Relaxed structures from a DFT study of a neutral Te atom on Ge's site in clean Ge(111)-2×2 with adatoms

They can include metastable forms and reference structures, such as a clean host or a free molecule. Learned potentials proposed many of the starting structures, and made any amorphous part.

A slab (Ge122H12Te), relaxed in r2SCAN+rVV10 with the first 36 atoms held:
135
Lattice="13.8573 0 0 6.9286 12.0007 0 0 0 30" pbc="T T F"
H 4.619 0 6
H 11.548 0 6
H 1.155 2 6
H 8.083 2 6
H 4.619 4 6
H 11.548 4 6
H 8.083 6 6
H 15.012 6 6
H 4.619 8.001 6
H 11.548 8.001 6
H 8.083 10.001 6
H 15.012 10.001 6
Ge 4.619 0 7.54
Ge 11.548 0 7.54
Ge 1.155 2 7.54
Ge 8.083 2 7.54
Ge 4.619 4 7.54
Ge 11.548 4 7.54
Ge 8.083 6 7.54
Ge 15.012 6 7.54
Ge 4.619 8.001 7.54
Ge 11.548 8.001 7.54
Ge 8.083 10.001 7.54
Ge 15.012 10.001 7.54
Ge 0 0 8.357
Ge 6.929 0 8.357
Ge 3.464 2 8.357
Ge 10.393 2 8.357
Ge 6.929 4 8.357
Ge 13.857 4 8.357
Ge 3.464 6 8.357
Ge 10.393 6 8.357
Ge 6.929 8.001 8.357
Ge 13.857 8.001 8.357
Ge 10.393 10.001 8.357
Ge 17.322 10.001 8.357
Ge 13.861 0.011 10.795
Ge 3.451 2.001 10.79
Ge 10.397 1.999 10.805
Ge 6.933 4.009 10.792
Ge 13.855 3.994 10.79
Ge 10.389 6.003 10.792
Ge 17.317 6.005 10.806
Ge 6.932 8 10.792
Ge 13.862 8.011 10.795
Ge 10.396 10.007 10.804
Ge 17.317 9.996 10.789
Ge 13.863 11.991 10.79
Ge 2.308 0.002 11.635
Ge 5.771 1.997 11.552
Ge 12.706 2.001 11.638
Ge 9.24 4.002 11.621
Ge 16.157 4.001 11.617
Ge 5.774 6.004 11.622
Ge 12.706 6.003 11.574
Ge 9.24 8.004 11.615
Ge 16.165 8.005 11.638
Ge 12.705 10.001 11.635
Ge 19.632 10.005 11.573
Ge 16.172 11.992 11.616
Ge 5.766 1.988 13.974
Ge 12.713 6.004 14.003
Ge 19.629 10.012 14.002
Ge 2.304 0.009 14.096
Ge 12.717 2.001 14.101
Ge 9.255 4.006 14.078
Ge 16.139 3.998 14.07
Ge 5.771 6.018 14.078
Ge 9.246 8.013 14.068
Ge 16.161 8.014 14.1
Ge 12.713 10.002 14.097
Ge 16.18 11.975 14.069
Ge 8.059 1.985 14.793
Ge 4.62 3.973 14.796
Ge 4.634 0.026 14.874
Ge 11.575 4.031 14.876
Ge 8.09 6.009 14.883
Ge 14.989 6.006 14.889
Ge 11.565 7.971 14.869
Ge 18.491 8.04 14.874
Ge 8.05 10 14.869
Ge 18.494 11.983 14.89
Ge 1.162 2.003 14.966
Ge 15.011 10.008 14.964
Ge 8.102 1.845 17.224
Ge 4.474 3.941 17.227
Ge 4.666 0.085 17.331
Ge 11.614 4.092 17.327
Ge 14.944 6.011 17.347
Ge 8.181 6.169 17.341
Ge 11.596 7.936 17.323
Ge 18.522 8.106 17.325
Ge 8.002 10.011 17.323
Ge 18.518 11.949 17.347
Ge 15.014 2.011 17.447
Ge 15.022 10.011 17.445
Ge 10.396 10.008 17.753
Ge 10.448 2.036 17.878
Ge 17.323 6.069 17.875
Ge 0.008 0.008 18.294
Ge 3.454 1.984 18.347
Te 6.926 3.995 18.292
Ge 13.873 4.008 18.313
Ge 10.428 6.002 18.33
Ge 6.913 8.033 18.33
Ge 13.861 8.015 18.29
Ge 17.323 10.019 18.313
Ge 13.846 11.984 18.343
Ge 10.382 10.005 20.147
Ge 10.311 2.027 20.264
Ge 3.517 5.948 20.261
Ge 13.773 4.119 20.805
Ge 10.537 5.999 20.84
Ge 13.799 7.854 20.784
Ge 6.848 8.124 20.839
Ge 17.464 9.992 20.804
Ge 20.678 11.879 20.787
Ge 6.88 0.138 20.858
Ge 3.608 2.027 20.862
Ge 6.861 3.893 21.347
Ge 9.295 8.104 21.337
Ge 12.595 9.994 21.299
Ge 9.278 11.908 21.31
Ge 9.315 0.086 21.427
Ge 12.577 1.998 21.382
Ge 16.2 4.108 21.419
Ge 16.224 7.895 21.383
Ge 9.315 3.921 21.559
Ge 5.659 6.029 21.558
Ge 12.714 6 22.028
Ge 19.622 10.009 22.03
Ge 5.713 1.891 22.167
Ge 10.399 10.01 22.755
Ge 10.481 1.951 22.956
Ge 17.226 6.055 22.951

A slab (Ge122H12Te), relaxed in r2SCAN+rVV10 with the first 36 atoms held:
135
Lattice="13.8573 0 0 6.9286 12.0007 0 0 0 30" pbc="T T F"
H 4.619 0 6
H 11.548 0 6
H 1.155 2 6
H 8.083 2 6
H 4.619 4 6
H 11.548 4 6
H 8.083 6 6
H 15.012 6 6
H 4.619 8.001 6
H 11.548 8.001 6
H 8.083 10.001 6
H 15.012 10.001 6
Ge 4.619 0 7.54
Ge 11.548 0 7.54
Ge 1.155 2 7.54
Ge 8.083 2 7.54
Ge 4.619 4 7.54
Ge 11.548 4 7.54
Ge 8.083 6 7.54
Ge 15.012 6 7.54
Ge 4.619 8.001 7.54
Ge 11.548 8.001 7.54
Ge 8.083 10.001 7.54
Ge 15.012 10.001 7.54
Ge 0 0 8.357
Ge 6.929 0 8.357
Ge 3.464 2 8.357
Ge 10.393 2 8.357
Ge 6.929 4 8.357
Ge 13.857 4 8.357
Ge 3.464 6 8.357
Ge 10.393 6 8.357
Ge 6.929 8.001 8.357
Ge 13.857 8.001 8.357
Ge 10.393 10.001 8.357
Ge 17.322 10.001 8.357
Ge 0.005 0.009 10.794
Ge 3.451 2 10.791
Ge 10.397 1.998 10.805
Ge 6.933 4.009 10.792
Ge 13.856 3.992 10.791
Ge 10.387 6.002 10.792
Ge 17.318 6.004 10.805
Ge 6.932 7.998 10.792
Ge 13.862 8.009 10.794
Ge 10.396 10.005 10.804
Ge 17.315 9.996 10.791
Ge 13.863 11.989 10.791
Ge 5.772 1.996 11.55
Ge 2.309 0.001 11.633
Ge 12.707 1.999 11.638
Ge 9.24 4 11.622
Ge 16.16 4 11.622
Ge 5.775 6.002 11.623
Ge 12.704 6.001 11.568
Ge 9.24 8.002 11.619
Ge 16.165 8.003 11.637
Ge 5.775 10.004 11.569
Ge 12.705 9.999 11.635
Ge 16.171 11.993 11.622
Ge 5.765 1.984 13.972
Ge 12.71 5.999 13.994
Ge 19.629 10.007 13.995
Ge 2.303 0.006 14.094
Ge 12.714 1.997 14.099
Ge 9.256 4.004 14.079
Ge 16.142 3.996 14.078
Ge 5.771 6.018 14.08
Ge 9.246 8.011 14.074
Ge 16.161 8.009 14.098
Ge 12.713 9.997 14.095
Ge 16.176 11.976 14.078
Ge 8.053 1.992 14.801
Ge 4.63 3.969 14.803
Ge 4.633 0.021 14.869
Ge 11.577 4.029 14.875
Ge 8.088 6.005 14.887
Ge 14.982 6.004 14.884
Ge 11.568 7.966 14.87
Ge 18.49 8.04 14.875
Ge 8.048 9.999 14.87
Ge 18.496 11.974 14.885
Ge 1.16 1.997 14.963
Ge 15.011 10.002 14.963
Ge 8.1 1.83 17.234
Ge 4.467 3.927 17.236
Ge 4.663 0.073 17.325
Ge 11.61 4.075 17.324
Ge 14.932 6 17.337
Ge 8.186 6.172 17.347
Ge 11.601 7.926 17.325
Ge 18.514 8.09 17.324
Ge 7.996 10.008 17.325
Ge 18.519 11.929 17.338
Ge 15.006 2.004 17.442
Ge 15.023 9.996 17.443
Ge 10.394 9.995 17.752
Ge 10.449 2.012 17.858
Ge 17.309 6.052 17.857
Ge 0.004 0.004 18.3
Ge 3.445 1.963 18.339
Te 6.931 3.999 18.316
Ge 13.869 3.999 18.317
Ge 10.433 5.993 18.329
Ge 6.908 8.029 18.328
Ge 13.863 8.004 18.299
Ge 17.32 10.007 18.318
Ge 13.84 11.964 18.338
Ge 10.382 9.998 20.145
Ge 10.328 1.996 20.24
Ge 3.487 5.945 20.24
Ge 13.777 4.107 20.814
Ge 10.538 5.981 20.837
Ge 13.802 7.841 20.798
Ge 6.84 8.111 20.837
Ge 17.459 9.986 20.814
Ge 20.672 11.874 20.798
Ge 6.89 0.116 20.851
Ge 3.588 2.024 20.852
Ge 6.855 3.875 21.287
Ge 9.29 8.088 21.324
Ge 12.596 9.978 21.303
Ge 9.271 11.901 21.31
Ge 9.32 0.088 21.438
Ge 12.559 1.996 21.382
Ge 16.205 4.111 21.437
Ge 16.236 7.876 21.383
Ge 9.334 3.882 21.523
Ge 5.621 6.02 21.517
Ge 12.711 5.986 22.033
Ge 19.621 9.996 22.033
Ge 5.712 1.885 22.114
Ge 10.394 9.998 22.741
Ge 10.459 1.954 22.987
Ge 17.249 6.033 22.984

A slab (Ge122H12Te), relaxed in r2SCAN+rVV10 with the first 36 atoms held:
135
Lattice="13.8573 0 0 6.9286 12.0007 0 0 0 30" pbc="T T F"
H 4.619 0 6
H 11.548 0 6
H 1.155 2 6
H 8.083 2 6
H 4.619 4 6
H 11.548 4 6
H 8.083 6 6
H 15.012 6 6
H 4.619 8.001 6
H 11.548 8.001 6
H 8.083 10.001 6
H 15.012 10.001 6
Ge 4.619 0 7.54
Ge 11.548 0 7.54
Ge 1.155 2 7.54
Ge 8.083 2 7.54
Ge 4.619 4 7.54
Ge 11.548 4 7.54
Ge 8.083 6 7.54
Ge 15.012 6 7.54
Ge 4.619 8.001 7.54
Ge 11.548 8.001 7.54
Ge 8.083 10.001 7.54
Ge 15.012 10.001 7.54
Ge 0 0 8.357
Ge 6.929 0 8.357
Ge 3.464 2 8.357
Ge 10.393 2 8.357
Ge 6.929 4 8.357
Ge 13.857 4 8.357
Ge 3.464 6 8.357
Ge 10.393 6 8.357
Ge 6.929 8.001 8.357
Ge 13.857 8.001 8.357
Ge 10.393 10.001 8.357
Ge 17.322 10.001 8.357
Ge 0.005 0.01 10.792
Ge 3.451 2.001 10.791
Ge 10.396 1.999 10.805
Ge 6.931 4.01 10.792
Ge 13.858 3.994 10.792
Ge 10.388 6.004 10.791
Ge 17.317 6.004 10.805
Ge 6.932 7.997 10.791
Ge 13.862 8.009 10.794
Ge 10.395 10.006 10.804
Ge 17.315 9.996 10.791
Ge 13.862 11.989 10.79
Ge 5.773 1.996 11.55
Ge 2.308 0.001 11.634
Ge 12.707 2 11.636
Ge 9.239 4.002 11.619
Ge 16.162 4 11.626
Ge 5.773 6.003 11.624
Ge 12.703 6.001 11.569
Ge 9.239 8.003 11.62
Ge 16.164 8.003 11.639
Ge 5.775 10.004 11.565
Ge 12.704 9.999 11.635
Ge 16.169 11.994 11.62
Ge 5.761 1.985 13.971
Ge 12.714 6.002 13.996
Ge 19.629 10 13.989
Ge 2.302 0.006 14.095
Ge 12.716 1.996 14.098
Ge 9.254 4.009 14.076
Ge 16.144 3.999 14.083
Ge 5.765 6.017 14.081
Ge 9.245 8.011 14.076
Ge 16.161 8.006 14.099
Ge 12.711 9.998 14.096
Ge 16.173 11.973 14.076
Ge 8.055 1.994 14.793
Ge 4.631 3.966 14.812
Ge 4.631 0.022 14.871
Ge 11.576 4.029 14.868
Ge 8.083 6.006 14.886
Ge 14.981 6.004 14.892
Ge 11.567 7.966 14.872
Ge 18.489 8.041 14.878
Ge 8.046 10 14.871
Ge 18.495 11.971 14.873
Ge 1.161 1.999 14.963
Ge 15.009 9.998 14.963
Ge 8.092 1.829 17.23
Ge 4.46 3.936 17.242
Ge 4.655 0.078 17.328
Ge 11.623 4.09 17.322
Ge 14.96 6.006 17.341
Ge 8.174 6.177 17.348
Ge 11.612 7.927 17.329
Ge 18.505 8.069 17.323
Ge 7.999 9.995 17.328
Ge 18.527 11.897 17.33
Ge 15.011 2.008 17.441
Ge 15.018 9.986 17.443
Ge 10.469 2 17.788
Ge 10.399 9.993 17.754
Ge 17.324 6.043 17.924
Ge 0.01 0.003 18.284
Te 6.934 3.995 18.319
Ge 13.878 4.008 18.314
Ge 10.424 5.997 18.318
Ge 6.894 8.029 18.343
Ge 13.868 7.995 18.319
Ge 17.314 9.989 18.322
Ge 13.836 11.957 18.328
Ge 3.447 1.971 18.353
Ge 10.351 10.003 20.145
Ge 10.264 2.01 20.173
Ge 17.3 5.974 20.293
Ge 6.831 0.124 20.842
Ge 13.816 4.15 20.815
Ge 10.534 6.011 20.825
Ge 13.823 7.849 20.82
Ge 17.432 9.925 20.826
Ge 20.663 11.858 20.783
Ge 3.541 2.072 20.866
Ge 6.803 8.089 20.856
Ge 9.281 0.055 21.34
Ge 12.573 2.022 21.261
Ge 6.76 3.926 21.292
Ge 9.258 8.099 21.327
Ge 12.572 9.969 21.3
Ge 9.262 11.921 21.306
Ge 9.27 3.916 21.424
Ge 16.229 7.835 21.531
Ge 16.214 4.165 21.561
Ge 5.546 6.05 21.618
Ge 12.697 5.997 22.032
Ge 19.6 10 22.03
Ge 5.678 1.899 22.11
Ge 10.377 10.008 22.738
Ge 10.449 1.968 22.757
Ge 17.232 6.034 23.26

A slab (Ge122H12Te), relaxed in r2SCAN+rVV10 with the first 36 atoms held:
135
Lattice="13.8573 0 0 6.9286 12.0007 0 0 0 30" pbc="T T F"
H 4.619 0 6
H 11.548 0 6
H 1.155 2 6
H 8.083 2 6
H 4.619 4 6
H 11.548 4 6
H 8.083 6 6
H 15.012 6 6
H 4.619 8.001 6
H 11.548 8.001 6
H 8.083 10.001 6
H 15.012 10.001 6
Ge 4.619 0 7.54
Ge 11.548 0 7.54
Ge 1.155 2 7.54
Ge 8.083 2 7.54
Ge 4.619 4 7.54
Ge 11.548 4 7.54
Ge 8.083 6 7.54
Ge 15.012 6 7.54
Ge 4.619 8.001 7.54
Ge 11.548 8.001 7.54
Ge 8.083 10.001 7.54
Ge 15.012 10.001 7.54
Ge 0 0 8.357
Ge 6.929 0 8.357
Ge 3.464 2 8.357
Ge 10.393 2 8.357
Ge 6.929 4 8.357
Ge 13.857 4 8.357
Ge 3.464 6 8.357
Ge 10.393 6 8.357
Ge 6.929 8.001 8.357
Ge 13.857 8.001 8.357
Ge 10.393 10.001 8.357
Ge 17.322 10.001 8.357
Ge 0.008 0.003 10.794
Ge 3.448 1.999 10.794
Ge 10.419 1.955 10.804
Ge 6.872 4.009 10.787
Ge 13.877 3.99 10.793
Ge 17.314 6.002 10.808
Ge 10.413 6.053 10.788
Ge 6.928 8.002 10.793
Ge 13.866 8.014 10.794
Ge 10.395 10.008 10.808
Ge 17.315 9.995 10.794
Ge 13.856 11.979 10.793
Ge 9.233 4.007 11.412
Ge 2.309 0.001 11.646
Ge 5.767 1.976 11.573
Ge 12.726 2.003 11.645
Ge 5.766 6.02 11.645
Ge 12.726 5.994 11.574
Ge 9.225 8.016 11.644
Ge 16.167 8.001 11.647
Ge 19.629 10.006 11.579
Ge 16.153 11.982 11.645
Ge 2.318 3.998 11.653
Ge 12.701 9.992 11.652
Ge 5.706 1.988 13.997
Ge 12.749 6.051 13.998
Ge 5.779 9.992 14.003
Ge 12.752 1.958 14.105
Ge 2.307 3.99 14.115
Te 9.246 3.984 14.108
Ge 5.729 6.002 14.104
Ge 9.26 8.039 14.103
Ge 16.173 7.996 14.107
Ge 12.715 9.997 14.113
Ge 16.18 11.937 14.104
Ge 9.24 11.994 14.106
Ge 4.621 0.001 14.915
Ge 4.627 3.967 14.923
Ge 15.012 6.001 14.919
Ge 11.574 7.976 14.92
Ge 18.487 8.045 14.913
Ge 8.041 10.015 14.91
Ge 18.503 11.957 14.905
Ge 7.899 1.769 14.998
Ge 1.187 1.986 14.995
Ge 11.841 4.044 15
Ge 15.009 9.966 14.994
Ge 7.975 6.187 15.077
Ge 4.661 0.064 17.367
Ge 7.991 1.985 17.425
Ge 4.651 3.924 17.374
Ge 11.611 4.073 17.425
Ge 14.943 5.996 17.371
Ge 11.603 7.931 17.371
Ge 4.663 8.057 17.363
Ge 8.009 9.991 17.361
Ge 18.535 11.899 17.355
Ge 1.17 1.986 17.473
Ge 8.087 5.994 17.542
Ge 15.02 9.98 17.472
Ge 10.41 1.974 17.76
Ge 3.47 5.994 17.845
Ge 10.397 9.993 17.824
Ge 3.468 1.988 18.342
Ge 13.899 3.984 18.348
Ge 6.924 8.008 18.343
Ge 13.87 7.991 18.342
Ge 17.322 9.984 18.326
Ge 6.944 11.994 18.322
Ge 13.854 11.958 18.343
Ge 6.91 3.998 18.355
Ge 10.405 6.014 18.351
Ge 10.38 2.022 20.151
Ge 3.476 5.998 20.235
Ge 10.391 9.991 20.215
Ge 6.833 0.115 20.845
Ge 3.611 2.001 20.843
Ge 13.798 7.867 20.843
Ge 6.855 8.114 20.846
Ge 17.482 9.978 20.827
Ge 6.859 11.851 20.823
Ge 6.826 3.878 20.86
Ge 13.816 4.141 20.85
Ge 10.557 6.02 20.855
Ge 9.296 0.085 21.308
Ge 12.601 1.997 21.308
Ge 9.287 3.912 21.341
Ge 2.387 4.101 21.426
Ge 5.649 6.006 21.441
Ge 16.236 7.887 21.415
Ge 9.292 8.104 21.408
Ge 12.585 9.982 21.396
Ge 9.3 11.895 21.383
Ge 5.779 9.991 22.05
Ge 5.77 1.988 22.065
Ge 12.718 5.998 22.065
Ge 10.405 1.982 22.74
Ge 10.389 10.001 22.886
Ge 3.466 6.005 22.951

A slab (Ge122H12Te), relaxed in r2SCAN+rVV10 with the first 36 atoms held:
135
Lattice="13.8573 0 0 6.9286 12.0007 0 0 0 30" pbc="T T F"
H 4.619 0 6
H 11.548 0 6
H 1.155 2 6
H 8.083 2 6
H 4.619 4 6
H 11.548 4 6
H 8.083 6 6
H 15.012 6 6
H 4.619 8.001 6
H 11.548 8.001 6
H 8.083 10.001 6
H 15.012 10.001 6
Ge 4.619 0 7.54
Ge 11.548 0 7.54
Ge 1.155 2 7.54
Ge 8.083 2 7.54
Ge 4.619 4 7.54
Ge 11.548 4 7.54
Ge 8.083 6 7.54
Ge 15.012 6 7.54
Ge 4.619 8.001 7.54
Ge 11.548 8.001 7.54
Ge 8.083 10.001 7.54
Ge 15.012 10.001 7.54
Ge 0 0 8.357
Ge 6.929 0 8.357
Ge 3.464 2 8.357
Ge 10.393 2 8.357
Ge 6.929 4 8.357
Ge 13.857 4 8.357
Ge 3.464 6 8.357
Ge 10.393 6 8.357
Ge 6.929 8.001 8.357
Ge 13.857 8.001 8.357
Ge 10.393 10.001 8.357
Ge 17.322 10.001 8.357
Ge 0.011 0.003 10.794
Ge 10.423 1.948 10.805
Ge 3.447 2 10.794
Ge 6.871 4.01 10.79
Ge 13.876 3.991 10.792
Ge 17.314 6.002 10.809
Ge 10.413 6.056 10.79
Ge 6.927 8.004 10.793
Ge 13.866 8.015 10.794
Ge 10.395 10.008 10.808
Ge 17.315 9.993 10.794
Ge 13.855 11.979 10.792
Ge 9.237 4.003 11.414
Ge 2.31 0.002 11.648
Ge 5.766 1.977 11.572
Ge 12.729 2.002 11.644
Ge 5.766 6.022 11.647
Ge 12.726 5.995 11.571
Ge 9.223 8.019 11.647
Ge 16.166 8.001 11.649
Ge 19.628 10.008 11.579
Ge 16.152 11.979 11.645
Ge 2.317 3.999 11.653
Ge 12.7 9.993 11.654
Ge 5.706 1.991 13.994
Ge 12.744 6.055 13.993
Ge 5.777 9.995 14.001
Ge 2.307 0.001 14.108
Ge 12.749 1.954 14.103
Ge 2.305 3.995 14.114
Te 9.24 4 14.107
Ge 5.724 6.007 14.106
Ge 9.258 8.047 14.106
Ge 16.168 8.003 14.108
Ge 12.71 10.001 14.115
Ge 16.182 11.937 14.103
Ge 4.62 0.007 14.919
Ge 4.626 3.968 14.924
Ge 15.004 6.003 14.918
Ge 11.572 7.978 14.925
Ge 18.483 8.052 14.915
Ge 8.036 10.021 14.915
Ge 18.501 11.956 14.911
Ge 7.908 1.78 14.994
Ge 1.184 1.994 14.999
Ge 11.825 4.042 14.993
Ge 15.003 9.971 14.999
Ge 7.967 6.202 15.087
Ge 4.651 0.066 17.37
Ge 7.99 1.993 17.428
Ge 4.645 3.926 17.373
Ge 11.6 4.076 17.429
Ge 14.938 6.005 17.368
Ge 11.6 7.94 17.375
Ge 4.658 8.061 17.365
Ge 8.011 9.996 17.366
Ge 18.535 11.897 17.363
Ge 1.165 1.993 17.477
Ge 15.013 9.987 17.477
Ge 8.082 6.002 17.552
Ge 10.407 1.973 17.765
Ge 3.465 5.997 17.84
Ge 10.395 9.997 17.841
Ge 3.464 1.992 18.348
Ge 13.893 3.992 18.345
Ge 13.865 7.996 18.348
Ge 17.315 9.986 18.331
Ge 6.944 11.999 18.33
Ge 13.846 11.965 18.345
Ge 6.904 4.005 18.356
Ge 10.401 6.023 18.357
Ge 6.918 8.017 18.353
Ge 10.38 2.025 20.152
Ge 3.467 6.006 20.226
Ge 10.387 10.002 20.227
Ge 17.474 9.978 20.833
Ge 6.872 11.858 20.832
Ge 6.822 0.115 20.852
Ge 3.598 2.002 20.851
Ge 6.818 3.886 20.862
Ge 13.813 4.151 20.852
Ge 10.547 6.039 20.862
Ge 13.79 7.885 20.85
Ge 6.86 8.118 20.859
Ge 9.286 0.087 21.309
Ge 12.604 2.003 21.309
Ge 9.282 3.924 21.33
Ge 2.39 4.115 21.425
Ge 5.633 6.012 21.434
Ge 16.229 7.884 21.419
Ge 9.297 8.128 21.433
Ge 12.566 9.989 21.424
Ge 9.307 11.89 21.418
Ge 5.775 10 22.045
Ge 5.762 1.994 22.062
Ge 12.713 6.008 22.063
Ge 10.398 1.991 22.726
Ge 17.317 6.009 22.963
Ge 10.387 10.008 22.96

A slab (Ge122H12Te), relaxed in r2SCAN+rVV10 with the first 36 atoms held:
135
Lattice="13.8573 0 0 6.9286 12.0007 0 0 0 30" pbc="T T F"
H 4.619 0 6
H 11.548 0 6
H 1.155 2 6
H 8.083 2 6
H 4.619 4 6
H 11.548 4 6
H 8.083 6 6
H 15.012 6 6
H 4.619 8.001 6
H 11.548 8.001 6
H 8.083 10.001 6
H 15.012 10.001 6
Ge 4.619 0 7.54
Ge 11.548 0 7.54
Ge 1.155 2 7.54
Ge 8.083 2 7.54
Ge 4.619 4 7.54
Ge 11.548 4 7.54
Ge 8.083 6 7.54
Ge 15.012 6 7.54
Ge 4.619 8.001 7.54
Ge 11.548 8.001 7.54
Ge 8.083 10.001 7.54
Ge 15.012 10.001 7.54
Ge 0 0 8.357
Ge 6.929 0 8.357
Ge 3.464 2 8.357
Ge 10.393 2 8.357
Ge 6.929 4 8.357
Ge 13.857 4 8.357
Ge 3.464 6 8.357
Ge 10.393 6 8.357
Ge 6.929 8.001 8.357
Ge 13.857 8.001 8.357
Ge 10.393 10.001 8.357
Ge 17.322 10.001 8.357
Ge 0.01 0.005 10.793
Ge 10.423 1.949 10.805
Ge 3.446 2.002 10.794
Ge 6.867 4.011 10.79
Ge 13.877 3.993 10.793
Ge 17.313 6.003 10.809
Ge 10.413 6.055 10.791
Ge 6.926 8.003 10.793
Ge 13.867 8.015 10.794
Ge 10.396 10.009 10.809
Ge 17.315 9.993 10.794
Ge 13.857 11.98 10.791
Ge 9.232 4.001 11.415
Ge 2.31 0.003 11.647
Ge 5.765 1.975 11.569
Ge 12.729 2.004 11.645
Ge 5.764 6.023 11.649
Ge 12.725 5.997 11.574
Ge 9.222 8.018 11.645
Ge 19.63 10.009 11.578
Ge 16.153 11.979 11.644
Ge 2.317 4.001 11.657
Ge 16.166 8.002 11.651
Ge 12.702 9.993 11.651
Ge 5.701 1.999 13.989
Ge 12.745 6.05 13.996
Ge 5.775 9.996 14
Ge 2.306 0.006 14.106
Ge 12.751 1.957 14.105
Te 9.228 3.997 14.107
Ge 16.165 4 14.118
Ge 5.718 6.01 14.108
Ge 9.258 8.044 14.104
Ge 16.17 8.002 14.111
Ge 12.715 10.003 14.111
Ge 16.186 11.938 14.102
Ge 4.623 0.011 14.907
Ge 4.625 3.97 14.933
Ge 15.005 6.006 14.932
Ge 11.574 7.98 14.917
Ge 18.484 8.056 14.924
Ge 8.038 10.022 14.908
Ge 18.505 11.959 14.914
Ge 7.908 1.782 14.989
Ge 1.186 1.998 15.001
Ge 11.82 4.041 14.996
Ge 15.006 9.973 14.999
Ge 7.961 6.202 15.088
Ge 4.658 0.087 17.362
Ge 7.993 2.007 17.429
Ge 4.641 3.946 17.38
Ge 11.61 4.077 17.431
Ge 14.96 6.005 17.377
Ge 11.613 7.932 17.371
Ge 4.646 8.049 17.371
Ge 7.994 9.994 17.363
Ge 18.529 11.896 17.366
Ge 1.167 2.004 17.478
Ge 15.022 9.987 17.478
Ge 8.074 6.001 17.553
Ge 10.41 1.978 17.767
Ge 10.397 10.002 17.776
Ge 3.469 6 17.912
Ge 0.015 0.007 18.32
Ge 3.465 2.005 18.35
Ge 10.398 6.021 18.343
Ge 17.32 9.981 18.347
Ge 13.853 11.97 18.331
Ge 6.896 4.008 18.373
Ge 13.9 4.002 18.362
Ge 6.91 8.015 18.358
Ge 13.876 7.995 18.352
Ge 10.381 2.022 20.154
Ge 10.38 10.005 20.163
Ge 3.467 6.008 20.286
Ge 6.836 0.144 20.837
Ge 10.565 6.011 20.847
Ge 20.697 11.859 20.822
Ge 3.597 2.065 20.857
Ge 6.799 3.923 20.883
Ge 13.849 4.151 20.873
Ge 13.846 7.857 20.858
Ge 6.805 8.085 20.87
Ge 17.452 9.944 20.853
Ge 9.297 0.078 21.309
Ge 12.605 2.019 21.313
Ge 9.269 3.918 21.329
Ge 9.27 8.097 21.331
Ge 12.6 9.981 21.321
Ge 9.296 11.932 21.324
Ge 2.402 4.155 21.541
Ge 16.259 7.85 21.543
Ge 5.588 6.008 21.561
Ge 19.623 9.998 22.046
Ge 5.764 2.003 22.062
Ge 12.719 6.006 22.063
Ge 10.397 1.995 22.726
Ge 10.391 10.007 22.742
Ge 17.314 6.008 23.221
